Computed values

Formula; Symmetry; Method; Result
Au4ZnAl; C2/c, No. 15; r²SCAN; "unscreened plasma energy of the conduction electrons 6.22 eV; smallest eigenvalue of the unscreened plasma frequency tensor 5.46 eV; quasi-static Q_LSPR (−ε1/ε2) at 633 nm 0.86; solar energy absorption of an opaque layer 24 %; fraction of daylight transmitted by a 10-nm-thick film 20 %; hyperbolic bandwidth 0.00 eV"
Mg2Rh2In3; C2/m; r²SCAN; "unscreened plasma energy of the conduction electrons 4.71 eV; smallest eigenvalue of the unscreened plasma frequency tensor 3.68 eV; lowest bulk plasmon energy 13.39 eV; quasi-static Q_LSPR (−ε1/ε2) at 633 nm 0.10; solar energy absorption of an opaque layer 40 %; fraction of daylight transmitted by a 10-nm-thick film 28 %"
Ga7Al3; P-1, No. 2; r²SCAN; "unscreened plasma energy of the conduction electrons 7.76 eV; smallest eigenvalue of the unscreened plasma frequency tensor 7.52 eV; lowest bulk plasmon energy 14.20 eV; quasi-static Q_LSPR (−ε1/ε2) at 633 nm 1.5; solar energy absorption of an opaque layer 13 %; fraction of daylight transmitted by a 10-nm-thick film 7 %"
La2Au3Al4Sn; P-4m2, No. 115; r²SCAN; "unscreened plasma energy of the conduction electrons 4.38 eV; smallest eigenvalue of the unscreened plasma frequency tensor 2.74 eV; lowest bulk plasmon energy 12.69 eV; solar energy absorption of an opaque layer 42 %; fraction of daylight transmitted by a 10-nm-thick film 23 %; hyperbolic bandwidth 0.00 eV"
Ca3YB24; Cmmm, No. 65; r²SCAN; "unscreened plasma energy of the conduction electrons 3.13 eV; smallest eigenvalue of the unscreened plasma frequency tensor 2.43 eV; lowest bulk plasmon energy 1.16 eV; onset of interband transitions 2.28 eV; width Δ(ħω) of the transparency band above the plasmon 1.12 eV; solar energy absorption of an opaque layer 68 %"
Mg4PdPt15; P4/mmm, No. 123; r²SCAN; "unscreened plasma energy of the conduction electrons 5.05 eV; smallest eigenvalue of the unscreened plasma frequency tensor 4.58 eV; lowest bulk plasmon energy 20.98 eV; quasi-static Q_LSPR (−ε1/ε2) at 633 nm 0.66; solar energy absorption of an opaque layer 28 %; fraction of daylight transmitted by a 10-nm-thick film 20 %"
ZrCu4Zn8; I4/mmm, No. 139; r²SCAN; "unscreened plasma energy of the conduction electrons 4.53 eV; smallest eigenvalue of the unscreened plasma frequency tensor 4.21 eV; lowest bulk plasmon energy 13.28 eV; quasi-static Q_LSPR (−ε1/ε2) at 633 nm 0.67; solar energy absorption of an opaque layer 33 %; fraction of daylight transmitted by a 10-nm-thick film 32 %"
Sc2Rh2In; Immm, No. 71; r²SCAN; "unscreened plasma energy of the conduction electrons 4.28 eV; smallest eigenvalue of the unscreened plasma frequency tensor 3.28 eV; lowest bulk plasmon energy 11.99 eV; solar energy absorption of an opaque layer 45 %; fraction of daylight transmitted by a 10-nm-thick film 25 %; hyperbolic bandwidth 0.00 eV"
Tl3Se2S; Immm, No. 71; r2SCAN+rVV10; "unscreened plasma energy of the conduction electrons 5.32 eV; smallest eigenvalue of the unscreened plasma frequency tensor 3.81 eV; lowest bulk plasmon energy 1.64 eV; width Δ(ħω) of the transparency band above the plasmon 0.00 eV; solar energy absorption of an opaque layer 43 %; fraction of daylight transmitted by a 10-nm-thick film 24 %"
Ba2RhCuGa6; R-3m; r²SCAN; "unscreened plasma energy of the conduction electrons 3.03 eV; smallest eigenvalue of the unscreened plasma frequency tensor 2.85 eV; lowest bulk plasmon energy 11.91 eV; solar energy absorption of an opaque layer 41 %; fraction of daylight transmitted by a 10-nm-thick film 20 %; hyperbolic bandwidth 0.00 eV"
CaMg2Zn6; Immm, No. 71; r²SCAN; "unscreened plasma energy of the conduction electrons 5.77 eV; smallest eigenvalue of the unscreened plasma frequency tensor 5.36 eV; lowest bulk plasmon energy 11.50 eV; quasi-static Q_LSPR (−ε1/ε2) at 633 nm 0.84; solar energy absorption of an opaque layer 25 %; fraction of daylight transmitted by a 10-nm-thick film 20 %"
HfMn2Al5; I4/mmm, No. 139; r²SCAN; "unscreened plasma energy of the conduction electrons 3.23 eV; smallest eigenvalue of the unscreened plasma frequency tensor 2.25 eV; lowest bulk plasmon energy 17.08 eV; solar energy absorption of an opaque layer 44 %; fraction of daylight transmitted by a 10-nm-thick film 19 %; hyperbolic bandwidth 0.00 eV"